Simulation summary

| compound | space group | system | method | remark | result |
|---|---|---|---|---|---|
| clean (-111) surface of HfO2 in the monoclinic phase | - | band of the C-H stretch of CH3 bonded to N (mixed with the symmetric C-H stretch of CH3 bonded to Si; the 2nd highest in wavenumber of 3 such; one mode per cell) at the reacting site after the step SiMe3(NMe2) → SiMe3* + NMe2*, in-plane cell area of 1.3 nm² | GGA-PBEsol | not checked against measurements; the product may have lower forms | I_IR per cell (E ⊥ surface) 8.7 km/mol |
| zinc-blende GaP | F-43m | C on P's site, charge -1, no free-carrier scattering, 1e20 defects/cm³ | HSE06 (partly with r2SCAN force constants) + T-matrix and Boltzmann transport | the same calculation in r2SCAN missed its lab check on dopants that give free carriers; the defect's scattering is probably a little low | lattice thermal conductivity reduction at room temperature 26 %; 1/κ_defective − 1/κ_pristine at room temperature 3.0 m K/kW |
| Nb | Im-3m | interstitial H, most stable site, H next to 4 Nb | r2SCAN meta-GGA | - | nearest H–Nb separation 1.93 angstrom; distance between the H atom and the closest Nb site of the perfect lattice 1.86 angstrom |
| Rh–Bi pair (neutral atoms, isolated) | - | head-on approach along the lowest potential curve found, at the stated c.m. energy | scalar-relativistic LDA | not checked against measurements; lacks spin-orbit coupling, which matters here | apsis of the collision at 1 eV 1.882 angstrom; apsis of the collision at 3 eV 1.826 angstrom; apsis of the collision at 10 eV 1.697 angstrom; apsis of the collision at 30 eV 1.516 angstrom; apsis of the collision at 100 eV 1.260 angstrom |
| CuCl + HCl → CuHCl2 (gas phase, oxidative addition) | - | - | ωB97X-D3(BJ) | - | ΔS‡ for the triplet channel referenced to the isolated reactants (T = 298 K, p = 1 bar) -102.5 J/(mol K); ZPE(TS) − ZPE(separated reactants) for the triplet channel -6.4 kJ mol⁻¹ |
| amorphous Ta2O5 with 4.7 OH per nm² | - | reaction C4H12NSi* + H2O → C4H13NOSi + H* at a full inhibitor layer of bis(dimethylamino)dimethylsilane (bound by SiMe2(NMe2)2 + H* → SiC4H12N* + C2H7N; 3.1 per nm²), 1.27 nm² cell, gas at 10 Pa | transition-state theory on ωB97M-V//r2SCAN+rVV10 | r2SCAN+rVV10 missed its lab check on layers' densities and losses; a higher saddle may lie on the way; one patch of a glass that a learned potential made; the slab has a lower form; with estimated vibrations | log10 of the rate constant from the adsorbed state in s⁻¹ at 250 °C -5.1 |
| the reaction CH3C(CH)CH2* + O* → CH3C(CH)CH* + OH* on W(110) | - | - | RPBE//rev-vdW-DF2 | - | activation barrier with respect to the separately adsorbed reactants 1.34 eV |
| bare Mo(110) surface | - | C atom (bonded to H, 2 C and Ru; one of 5 alike) of intact adsorbed RuCpEt(CO)2, surface coverage 0.89 nm⁻² | r2SCAN ΔSCF on r2SCAN+rVV10 geometries | its lab check passed, but had no case like this | C 1s core-level binding energy relative to E_F (calibrated against one experimental peak) 284.78 eV |
| CsCl-type LuPd | Pm-3m | - | GGA-PBEsol | not checked against measurements | S_F, summed over both spins 36.8 Å⁻²; average carrier speed at the Fermi level 8.27 ×10⁵ m/s; N(E_F) 0.542 states/(eV atom) |
| Al(CH3)3Br adsorbed on Al-terminated Al3Ta(110) | - | - | rev-vdW-DF2 | this method missed its lab check | formation energy referenced to solid Al and gas-phase HBr, CH4 and H2 -0.45 eV |
| formation of cyclo[CCH(O)CHCHCHCH]* and H* from cyclo[CCH(O)CH2CHCHCH]* on the Ru(10-11) facet | - | - | optB88-vdW//rev-vdW-DF2 | the same calculation in rev-vdW-DF2 missed its lab check | transition-state energy relative to the adsorbed reactant 0.49 eV |
| interstitial O2 molecule in amorphous In-Ga-Zn oxide (In:Ga:Zn = 1:2:1) | - | site adjoining a void, optimized at q = 0 to O2 of spin multiplicity 3, one O with a 2.37 Å bond to Zn, the other with no M–O bond, ε_F at the CBM, chemical potential from O2 gas | r2SCAN meta-GGA | a learned potential made the glass; not checked against measurements, and a related check on crystals missed; without dispersion; one site in one model; includes a lasting rearrangement of the glass | E_form, charge state 0 0.83 eV; E_form, charge state -1 0.17 eV; E_form, charge state -2 -0.22 eV |
| gas-phase dissociative ionization e⁻ + InCl(NMe2) → InCl + NMe2⁺ + 2 e⁻ | - | - | r2SCAN-D4//ωB97X-D3(BJ) | not checked against measurements; a ground state's spin is unsure; the ion is taken intact, though it has a lower isomer | thermochemical onset at 0 K 9.14 eV |
| AlCl3 adsorbed on Si(110), with one H on each top Si atom | - | coverage 0.80 per nm², intact | HSE06-D3//r2SCAN+rVV10 | not checked against measurements | energy of adsorption from half an isolated Al2Cl6 molecule -0.09 eV |
| F in place of one Co atom in the top plane of the ferromagnetic Co(0001) surface | - | F relaxes off the site | r2SCAN+rVV10 on rescaled rev-vdW-DF2 geometries | the same calculation in rev-vdW-DF2 missed its lab check on pure metals | formation energy of substitutional F on the Co site, with μ_F from gas-phase HF − ½ H2 and μ_Co from ferromagnetic bulk Co 0.24 eV; segregation energy E_seg with respect to the same type of site at a depth of 4.0 Å (negative if this site is favoured) -2.68 eV |
| gaseous CoF2(NH2) | - | name: amidodifluorocobalt | CCSD(T)//ωB97X-D3(BJ) | not checked against measurements | vertical ionisation energy (VIE) 10.55 eV; EA (vertical) 2.50 eV |
| loss of one H atom from adsorbed CH3C(C)CH2 to the Rh(111) surface, leaving CH3C(C)CH* and H* | - | - | rev-vdW-DF2 | this method missed its lab check | transition-state energy relative to the adsorbed reactant 0.52 eV |
| amorphous InGaZnO_x (In/Ga/Zn molar ratio 1/3/2) | - | O atom (bonded to 1 In and 2 Ga; 3.85 Å from the defect) at interstitial H (charge -1; as a hydroxyl; nearest metals Zn at 2.4 Å, In at 2.7 Å, In at 2.8 Å, Ga at 2.8 Å and Ga at 3.0 Å) | r2SCAN meta-GGA | not checked against measurements; a learned potential made the glass; it may ionize in a larger cell; metals trap two of the electrons, and in HSE06 such forms are almost never as stable as charge +1; without the cell's charged background, about 0.2 eV higher per unit of positive charge; with the core hole its sign may differ | initial-state O 1s core-level binding energy shift relative to the O average in the defect-free film -0.79 eV; change in the atom's initial-state O 1s binding energy on introducing the defect -0.06 eV |
| interstitial H at the coincidence interface of B20 CoSi(001) with bcc Ta(110) | - | one solute per 1.15 nm² of interface, lattice-matched at 6:15 surface cells with a 1° twist, mismatch strain of 2.7% and -3.2% taken up by Ta | r2SCAN meta-GGA | not checked against measurements; an idealized interface, with no sites tried inside the Ta; the host has moments that may be an artifact; the interface was relaxed in a higher electronic state; the conductor would break within itself first | interstitial-solute segregation energy to the CoSi fracture surface from bulk CoSi (negative for favorable segregation) -1.29 eV |
| TiCl6²⁻ ion in water solution | - | octahedral coordination, spin singlet | B3LYP-D4/C-PCM with no outer waters | - | internuclear distance of the Ti–Cl bond 2.375 angstrom |
| wurtzite GaN with La on 8.33% of the cation sites | - | stress-free, one quasi-random Ga44La4N48 cell | DFT-LDA | not checked against measurements | √(C_33^D/ρ) 7.40 km/s |
| copper | #225 | unsupported (110) film with a thickness of 0.76 nm, made, slab of 6 atomic layers, ordered H adlayer (5.5 atoms/nm²) on the top surface, 300 K, transport along [1-10], projected onto atomic spheres | r2SCAN meta-GGA | - | G_ads/G_total (ballistic, adsorbed H) 0.4 %; ballistic conductance projected onto layer 1 from the top, normalized to the total 15.7 %; ballistic conductance projected onto layer 2 from the top, normalized to the total 17.1 %; ballistic conductance projected onto layer 3 from the top, normalized to the total 17.1 %; ballistic conductance projected onto layer 4 from the top, normalized to the total 17.2 %; ballistic conductance projected onto layer 5 from the top, normalized to the total 16.4 % |
| pristine C54-TiSi2(001) | - | 3-hexyne adsorbed, A = 1.57 nm² per cell | transition-state theory on rev-vdW-DF2//r2SCAN+rVV10 | not checked against measurements; the adsorbed molecule has a nearly broken bond; the slab has a lower form | Arrhenius activation energy of molecular desorption at 250 °C 2.80 eV; log10 of the molecular desorption rate constant in s⁻¹ at 150 °C -13.4; log10 of the molecular desorption rate constant in s⁻¹ at 250 °C -7.0; log10 of the molecular desorption rate constant in s⁻¹ at 350 °C -2.7; log10 of the molecular desorption rate constant in s⁻¹ at 450 °C 0.4 |
| polar orthorhombic ZrO2 (space group 29) with a cation-site Ge fraction of 6.25% | - | (111)-oriented film at -2% epitaxial strain, biaxial, one Zr30Ge2O64 special quasirandom structure, uniform switching in which polar layers become spacers and vice versa | r2SCAN+rVV10 | - | mean anion–cation relative displacement 0.486 angstrom; effective anion charge averaged over the switching path -1.95 e |
| amorphous In-Zn oxide (In:Zn = 1:1) | - | In atom (bonded to 6 O; 2.69 Å from the defect) at interstitial H (charge -1; as H on metal; nearest metals In at 1.7 Å, In at 1.9 Å, In at 2.7 Å, In at 2.8 Å and In at 3.4 Å) | r2SCAN meta-GGA | not checked against measurements; a learned potential made the glass; usually not the lowest form at this charge; without the cell's charged background, about 0.2 eV higher per unit of positive charge; with the core hole its sign may differ | initial-state In 1s core-level binding energy shift relative to the In average in the defect-free film -0.22 eV; change in the atom's initial-state In 1s binding energy on introducing the defect 0.27 eV |
| N-doped SiGe (F-43m, 3.7×10²⁰ cm⁻³, 1.56% of Ge sites substituted) | - | ordered alloy, periodic neutral dopants on 3m-symmetry sites, pristine r2SCAN cell, no SOC | TASK on r2SCAN geometries | not checked against measurements | total moment μ_tot per dopant 1 Bohr magnetons; local magnetic moment of N 0.05 Bohr magnetons; magnetic moment on the nearest neighbors of N 0.29 Bohr magnetons |
| polar orthorhombic (Pca21) ZrO2 with Y on 3.12% of the cation sites and Ta on 3.12% of the cation sites | - | stress-free, one quasi-random Zr30YTaO64 cell | HSE06 hybrid DFT | - | ε_r^S (static, mean) 25.0; κ along the long axis a (static, fixed strain) 21.1; ε_22^S (static) 27.1; ε_33^S (static, polar axis c) 26.8 |
| w-GaN:B with B at 4.17% of cation sites | - | (0001) film, equibiaxial strain -2%, one SQS realization, cell contents Ga46B2N48 | r2SCAN+rVV10 | not checked against measurements | ε_11^S (static, ⊥ c) 9.13; static relative permittivity ε_r along c at constant strain 10.45 |
| C | Fd-3m | Cu on C's site, charge -2, spin 1/2, about Cs symmetry, nucleus: Cu with 6 C at 1.78 to 2.49 Å, part of the defect and with the most spin | PBEsol on HSE06 geometries | transition-metal guests' couplings missed their lab check; much of the isotropic part may be the PAW potential's error; the orbital term is left out, and may be large | A_iso(⁶³Cu) -16.6 MHz |
| glassy InGaZnO4 | - | In atom (bonded to 4 O and 1 H; to 6 O without the defect; 1.91 Å from the defect) at an O vacancy holding one H (charge -1; as H on metal; the missing O was bonded to 1 In, 1 Ga and 1 Zn; nearest metals Ga at 1.4 Å, In at 1.7 Å, Zn at 2.2 Å, Zn at 3.3 Å and In at 3.5 Å) | r2SCAN meta-GGA | not checked against measurements; a learned potential made the glass; metals trap two of the electrons, and in HSE06 such forms are almost never as stable as charge +1; without the cell's charged background, about 0.2 eV higher per unit of positive charge; with the core hole its sign may differ | initial-state In 1s core-level binding energy shift relative to the In average in the defect-free film -0.03 eV; change in the atom's initial-state In 1s binding energy on introducing the defect 0.32 eV |
| F on O's site in amorphous Ga2O3 | - | at an O site originally bonded to Ga at 1.83 Å, Ga at 1.90 Å, Ga at 1.93 Å, Fermi level at the conduction band minimum, against ½F2 and ½O2 | HISS | a learned potential made the glass; not checked against measurements; one site in one model; includes a lasting rearrangement of the glass | E_form, charge state -1 0.33 eV |
| vapor-phase ligand metathesis of In(CH3)3 with SiH2Cl2 giving In(CH3)2Cl and SiH2ClCH3 | - | - | CCSD(T)//ωB97X-D3(BJ) | not checked against measurements; its basis overbinds saddles with such heavy atoms, so the barrier is probably too low | enthalpy of activation at 298 K (singlet pathway, from separated reactants) 69.9 kJ mol⁻¹ |